Simulation summary

Crystal & Space group & System & Method & Result \\
\hline
ordered CdTe₀.₂Se₀.₈ & P3m1 & - & AMSET without the carriers' screening of phonons (r2SCAN's bands fitted to HSE06's, with spin-orbit coupling) & μh (AMSET, 600 K) 21 cm² V⁻¹ s⁻¹; maximum p-type power factor at 600 K from AMSET 1.9 μW/(cm K²); Seebeck coefficient calculated with AMSET at 600 K and a hole concentration of 10¹⁹ cm⁻³ 240 μV K⁻¹; p-type zT_max at 600 K for an assumed κ_lat 0.10; AMSET hole mobility along the second-best axis at 600 K 32 cm² V⁻¹ s⁻¹; inverse hole lifetime due to polar phonons in the impurity-free crystal at 600 K 162.9 per ps \\
β-NaFeO2-type MgSiN₂ & - & - & AMSET without the carriers' screening of phonons (r2SCAN's bands fitted to HSE06's, with spin-orbit coupling) & μh (AMSET, 600 K) 6 cm² V⁻¹ s⁻¹; maximum p-type power factor at 600 K from AMSET 6.3 μW/(cm K²); Seebeck coefficient calculated with AMSET at 600 K and a hole concentration of 10¹⁹ cm⁻³ 484 μV K⁻¹; p-type zT_max at 600 K for an assumed κ_lat 0.33; AMSET hole mobility along the second-best axis at 600 K 4 cm² V⁻¹ s⁻¹; inverse hole lifetime due to polar phonons in the impurity-free crystal at 600 K 146.0 per ps \\
alpha-CsSb & - & temperature: 600, carriers: holes, doping: 19 & AMSET, without screening, in r2SCAN with spin-orbit coupling & μh (AMSET, 600 K) 2 cm² V⁻¹ s⁻¹; Seebeck coefficient calculated with AMSET at 600 K and a hole concentration of 10¹⁹ cm⁻³ 504 μV K⁻¹; maximum p-type power factor at 600 K from AMSET 4.8 μW/(cm K²) \\
CdInSbTe & R3m & - & AMSET without the carriers' screening of phonons (r2SCAN's bands fitted to HSE06's, with spin-orbit coupling) & μh (AMSET, 600 K) 93 cm² V⁻¹ s⁻¹; maximum p-type power factor at 600 K from AMSET 16.2 μW/(cm K²); Seebeck coefficient calculated with AMSET at 600 K and a hole concentration of 10¹⁹ cm⁻³ 294 μV K⁻¹; p-type zT_max at 600 K for an assumed κ_lat 0.56; AMSET hole mobility along the second-best axis at 600 K 121 cm² V⁻¹ s⁻¹; inverse hole lifetime due to polar phonons in the impurity-free crystal at 600 K 49.5 per ps \\
Mg₂ZnTe₃ & Cc & - & AMSET without the carriers' screening of phonons (r2SCAN's bands fitted to HSE06's, with spin-orbit coupling) & μh (AMSET, 600 K) 15 cm² V⁻¹ s⁻¹; maximum p-type power factor at 600 K from AMSET 9.7 μW/(cm K²); Seebeck coefficient calculated with AMSET at 600 K and a hole concentration of 10¹⁹ cm⁻³ 412 μV K⁻¹; p-type zT_max at 600 K for an assumed κ_lat 0.44; AMSET hole mobility along the second-best axis at 600 K 14 cm² V⁻¹ s⁻¹; inverse hole lifetime due to polar phonons in the impurity-free crystal at 600 K 143.0 per ps \\
Al₂Se₃ & Cc & - & AMSET without the carriers' screening of phonons (r2SCAN's bands fitted to HSE06's, with spin-orbit coupling) & μh (AMSET, 600 K) 3 cm² V⁻¹ s⁻¹; maximum p-type power factor at 600 K from AMSET 4.5 μW/(cm K²); Seebeck coefficient calculated with AMSET at 600 K and a hole concentration of 10¹⁹ cm⁻³ 488 μV K⁻¹; p-type zT_max at 600 K for an assumed κ_lat 0.23; AMSET hole mobility along the second-best axis at 600 K 1 cm² V⁻¹ s⁻¹; inverse hole lifetime due to polar phonons in the impurity-free crystal at 600 K 373.4 per ps \\
BaTa8O14 & Pbam & - & AMSET without the carriers' screening of phonons (r2SCAN's bands fitted to HSE06's, with spin-orbit coupling) & μh (AMSET, 600 K) 1 cm² V⁻¹ s⁻¹; maximum p-type power factor at 600 K from AMSET 1.3 μW/(cm K²); Seebeck coefficient calculated with AMSET at 600 K and a hole concentration of 10¹⁹ cm⁻³ 546 μV K⁻¹; p-type zT_max at 600 K for an assumed κ_lat 0.08; AMSET hole mobility along the second-best axis at 600 K 1 cm² V⁻¹ s⁻¹; inverse hole lifetime due to polar phonons in the impurity-free crystal at 600 K 321.3 per ps \\
AsS₂ & P2₁ & - & AMSET without the carriers' screening of phonons (r2SCAN's bands fitted to HSE06's, with spin-orbit coupling) & μh (AMSET, 600 K) 9 cm² V⁻¹ s⁻¹; maximum p-type power factor at 600 K from AMSET 4.8 μW/(cm K²); Seebeck coefficient calculated with AMSET at 600 K and a hole concentration of 10¹⁹ cm⁻³ 410 μV K⁻¹; p-type zT_max at 600 K for an assumed κ_lat 0.26; AMSET hole mobility along the second-best axis at 600 K 6 cm² V⁻¹ s⁻¹; inverse hole lifetime due to polar phonons in the impurity-free crystal at 600 K 164.6 per ps \\
Rb₃Ag₃P₂ & R3̄m & - & AMSET without the carriers' screening of phonons (r2SCAN's bands fitted to HSE06's, with spin-orbit coupling) & μh (AMSET, 600 K) 2 cm² V⁻¹ s⁻¹; maximum p-type power factor at 600 K from AMSET 6.8 μW/(cm K²); Seebeck coefficient calculated with AMSET at 600 K and a hole concentration of 10¹⁹ cm⁻³ 547 μV K⁻¹; p-type zT_max at 600 K for an assumed κ_lat 0.36; AMSET hole mobility along the second-best axis at 600 K 2 cm² V⁻¹ s⁻¹; inverse hole lifetime due to polar phonons in the impurity-free crystal at 600 K 450.3 per ps \\
Li₂SnSe₃ & Cc & - & AMSET without the carriers' screening of phonons (r2SCAN's bands fitted to HSE06's, with spin-orbit coupling) & μh (AMSET, 600 K) 4 cm² V⁻¹ s⁻¹; maximum p-type power factor at 600 K from AMSET 2.9 μW/(cm K²); Seebeck coefficient calculated with AMSET at 600 K and a hole concentration of 10¹⁹ cm⁻³ 404 μV K⁻¹; p-type zT_max at 600 K for an assumed κ_lat 0.15; AMSET hole mobility along the second-best axis at 600 K 2 cm² V⁻¹ s⁻¹; inverse hole lifetime due to polar phonons in the impurity-free crystal at 600 K 302.1 per ps \\
SrZnPF & P4/nmm & - & AMSET without the carriers' screening of phonons (r2SCAN's bands fitted to HSE06's, with spin-orbit coupling) & μh (AMSET, 600 K) 9 cm² V⁻¹ s⁻¹; maximum p-type power factor at 600 K from AMSET 17.1 μW/(cm K²); Seebeck coefficient calculated with AMSET at 600 K and a hole concentration of 10¹⁹ cm⁻³ 486 μV K⁻¹; p-type zT_max at 600 K for an assumed κ_lat 0.65; AMSET hole mobility along the second-best axis at 600 K 13 cm² V⁻¹ s⁻¹; inverse hole lifetime due to polar phonons in the impurity-free crystal at 600 K 312.4 per ps \\
Mg₂Ge₂As₃P & C2 & - & AMSET without the carriers' screening of phonons (r2SCAN's bands fitted to HSE06's, with spin-orbit coupling) & μh (AMSET, 600 K) 68 cm² V⁻¹ s⁻¹; maximum p-type power factor at 600 K from AMSET 21.1 μW/(cm K²); Seebeck coefficient calculated with AMSET at 600 K and a hole concentration of 10¹⁹ cm⁻³ 345 μV K⁻¹; p-type zT_max at 600 K for an assumed κ_lat 0.64; AMSET hole mobility along the second-best axis at 600 K 59 cm² V⁻¹ s⁻¹; inverse hole lifetime due to polar phonons in the impurity-free crystal at 600 K 45.3 per ps \\